{"compound": "Zn3Sr4Si3O13", "space_group": "P-43n", "system": "(110) face", "method": "DFT (r2SCAN)", "remark": "may be polar", "γ_surf [J/m2]": 1.25}
{"compound": "CrWTa5C5", "space_group": "I4mm", "system": "(110) face, no spin", "method": "DFT (r2SCAN)", "γ_surf [J/m2]": 2.03}
{"compound": "NiMoP", "space_group": "P-62m", "system": "(21-31) face, no spin", "method": "DFT (r2SCAN)", "γ_surf [J/m2]": 2.05}
{"compound": "Y2ThSiON4", "space_group": "I4/mcm", "system": "(100) surface", "method": "DFT (r2SCAN)", "γ_surf [J/m2]": 1.89}
{"compound": "AuMo2N", "space_group": "R-3m", "system": "(0001) face", "method": "DFT (r2SCAN)", "γ_surf [J/m2]": 0.97}
{"compound": "OsRu2W", "space_group": "Cmcm", "system": "(010) face", "method": "DFT (r2SCAN)", "γ_surf [J/m2]": 2.73}
{"compound": "Mo3Na2Se4", "space_group": "P-1", "system": "(11-1) face", "method": "DFT (r2SCAN)", "γ_surf [J/m2]": 0.41}
{"compound": "Sn2GeO6", "space_group": "P321", "system": "(30-32) face", "method": "r2SCAN+rVV10", "γ_surf [J/m2]": 1.81}
{"compound": "K14Pb17O24", "space_group": "P1", "system": "(110) surface", "method": "DFT (r2SCAN)", "γ_surf [J/m2]": 0.35}
{"compound": "Cs3Bi5O9", "space_group": "P31m", "system": "(21-31) surface", "method": "r2SCAN+rVV10", "γ_surf [J/m2]": 0.33}
{"compound": "Ag3Ca2SbO6", "space_group": "C2/m", "system": "(100) face", "method": "DFT (r2SCAN)", "γ_surf [J/m2]": 0.80}
{"compound": "Cu2Lu2O5", "space_group": "Pna2_1", "system": "(001) face", "method": "r2SCAN+U+rVV10", "γ_surf [J/m2]": 1.46}
{"compound": "GaCd7Mg23CuO32", "space_group": "Cm", "system": "(001) face", "method": "DFT (r2SCAN)", "remark": "may be polar", "γ_surf [J/m2]": 1.52}
{"compound": "FeGe16Si6O48P", "space_group": "P1", "system": "(-111) face", "method": "DFT (r2SCAN)", "remark": "may be polar", "γ_surf [J/m2]": 1.30}
{"compound": "Mo2Nb2O11", "space_group": "Pmn2_1", "system": "(010) face", "method": "DFT (r2SCAN)", "γ_surf [J/m2]": 0.51}
{"compound": "Tl2MgB4O10", "space_group": "P21/c", "system": "(10-2) surface", "method": "DFT (r2SCAN)", "γ_surf [J/m2]": 0.96}
{"compound": "ordered CdTe0.25S1.75", "space_group": "R3", "system": "(11-23) face", "method": "r2SCAN+rVV10", "γ_surf [J/m2]": 0.58}
{"compound": "KXe34F", "space_group": "P-6m2", "system": "(11-21) face", "method": "r2SCAN+rVV10", "γ_surf [J/m2]": 0.06}
{"compound": "Tc3PaB2", "space_group": "P6/mmm", "system": "(21-31) face", "method": "DFT (r2SCAN)", "γ_surf [J/m2]": 2.18}
{"compound": "Rh2InAl", "space_group": "P4/mmm", "system": "(110) surface", "method": "r2SCAN+rVV10", "γ_surf [J/m2]": 1.98}
{"compound": "full-Heusler Fe2TiGe", "space_group": "Fm-3m", "system": "(210) surface, no spin", "method": "DFT (r2SCAN)", "remark": "may be polar", "γ_surf [J/m2]": 3.05}
{"compound": "Hg8Pd20Ta11", "space_group": "Pmmn", "system": "(001) face", "method": "r2SCAN+rVV10", "γ_surf [J/m2]": 0.47}
{"compound": "Hf3Sr4Ba2O10S2", "space_group": "Cmce", "system": "(010) face", "method": "DFT (r2SCAN)", "γ_surf [J/m2]": 0.38}
{"compound": "Al4GeO8", "space_group": "C2/m", "system": "(20-1) face", "method": "DFT (r2SCAN)", "γ_surf [J/m2]": 1.10}